| Compound | Symmetry | Case | Method | Remark | Result |
|---|---|---|---|---|---|
| gas-phase reaction CoCp(CO)2 + Si(CH3)(OSiH3)3 → Co(CH3)(CO)2 + Si(OSiH3)3(cyclo[CHCHCHCHCH]) | - | second reactant: a molecular model of a methyl; surface modeled: a low-k organosilicate | ωB97X-D3(BJ) | - | interatomic distance R(Co-C) of the newly created bond in the first product 1.99 Å; MBO of the newly formed Co–C bond in product 1 0.93; Hirshfeld partial charge on the Co atom of the first product 0.18 e; new Si–C bond length in the second product 1.87 Å; Si-C Mayer BO (bond formed, product 2) 0.98; Hirshfeld charge q(Si) at the reaction site of product 2 0.56 e |
| α-cristobalite SiO2(101) with 4.9 Q³ silanols/nm² | - | Mo atom (in CH3Cl3Mo; bonded to C and 3 Cl, and to O of the surface) of the adsorbed product of the step O-MoCl4* + AlMe3 → O-MoMeCl3* + AlMe2Cl (earlier: MoCl5 binds at O-H and loses Cl as HCl), surface coverage 0.61 nm⁻² | r²SCAN+rVV10 | the product may have lower forms | internuclear distance of the molybdenum-carbon bond 2.09 Å; smallest bonded Mo–Cl distance 2.27 Å; Mo-Cl bond length (max) 2.39 Å; interatomic distance of the Mo-O bond (adsorbate to substrate) 1.80 Å; height h above the top non-H atom of the adsorbate-free slab 1.4 Å |
| TiO2 anatase | - | (100) film at +1% biaxial strain, space group Imma, the ideal anatase cell's axes | r²SCAN+rVV10 | this method missed its lab check; r2SCAN+rVV10 missed a lab check of how strain shifts anatase's soft mode | soft-mode frequency ω_s in the a direction 257 cm^-1; soft-mode wavenumber along b 215 cm^-1; soft phonon frequency for polarization along c 332 cm^-1; soft-mode dielectric strength normalised to the sum over all polar phonons (E ∥ a) 0.79; b-axis soft-mode contribution normalized to the b-axis ionic dielectric constant 0.88; relative contribution of the soft mode to the lattice dielectric constant along c 1 |
| dissociation of adsorbed CO into C and O adatoms on the Al-terminated Al3Ti(110) surface | - | - | harmonic transition-state theory on r²SCAN+rVV10//rev-vdW-DF2 | the same calculation in rev-vdW-DF2 missed its lab check on barriers | 200 °C forward rate constant, log10(k/s⁻¹) 4.5; 300 °C forward rate constant, log10(k/s⁻¹) 5.7; 400 °C forward rate constant, log10(k/s⁻¹) 6.6; log10 of the reverse rate constant in s⁻¹ at 300 °C, per site at unit coverages -4.9; log10 of the reaction probability per gas-surface collision at 300 °C -0.1 |
| COH* on Ru(10-11) | - | - | optB88-vdW//rev-vdW-DF2 | the same calculation in rev-vdW-DF2 missed its lab check | reaction energy to form it from the gases CH4, H2O and H2 0.56 eV |
| orthorhombic titanium disilicide | No. 70 | C54 phase, b < a < c, uniaxial tension along [110], all other stress components relaxed | r2SCAN | - | Young's modulus E in the linear elastic regime 296 GPa |
| gaseous ZnH(OEt) | - | name: ethoxohydridozinc | ωB97M-V//ωB97X-D3(BJ) | not checked against measurements; the ion is at best metastable | electron affinity (adiabatic) -0.10 eV; first VDE of the corresponding monoanion 0.81 eV |
| Ir(111) surface with a 1/4 ML (2×2) oxygen overlayer in fcc hollow sites | - | C atom (bonded to H, 2 C and Ru, and to Ir of the surface) of intact adsorbed Ru(EtCp)2, surface coverage 0.98 nm⁻² | RPBE ΔSCF on r²SCAN+rVV10 geometries | not checked against measurements; partly dissociated, with a bond stretched by over 18% | shift in carbon 1s binding energy from that of carbon bonded to H, 2 C and Ru in gaseous bis(ethylcyclopentadienyl)ruthenium, 1.43, 1.43 and 2.18 Å from its non-hydrogen neighbors, once the adsorbate-free surface's work function is added 0.63 eV |
| gas-phase reaction AlCl2(dmae) → AlCl2 + dmae | - | dmae: 2-dimethylaminoethoxo | a collision-limit estimate on ωB97M(2)//PBE0-D3(BJ) | not checked against measurements | log10 of the upper limit to the high-pressure-limit rate constant (s⁻¹) at 200 °C -45.6; log10 of the upper limit to the high-pressure-limit rate constant (s⁻¹) at 300 °C -34.0; log10 of the upper limit to the high-pressure-limit rate constant (s⁻¹) at 400 °C -25.9 |
| gas-phase dissociative ionization e⁻ + ZnEt(SiMe3) → ZnEt⁺ + SiMe3 + 2 e⁻ | - | - | ωB97M-V//ωB97X-D3(BJ) | not checked against measurements | 0 K thermochemical threshold energy 9.88 eV |
| gaseous TaF4(OiPr) | - | - | PBE0-D3(BJ) | - | electric dipole moment 4.93 D; energy of the highest occupied molecular orbital -9.78 eV; calculated HOMO-LUMO energy gap 8.33 eV; vibrational zero-point energy 281.2 kJ/mol; standard absolute molar entropy, 298 K 475 J/(mol K); harmonic frequency of the mode with the highest IR intensity 1169 cm^-1 |
| gaseous ZnMe(SiCl3) | - | - | PBE0-D3(BJ) | - | Zn-C bond length (central atom to ligand) 1.925 Å; Zn-Si bond length (central atom to ligand) 2.352 Å; IAO atomic charge at the Zn center 1.08 e; atoms-in-molecules (AIM) charge of the central Zn atom 0.66 e |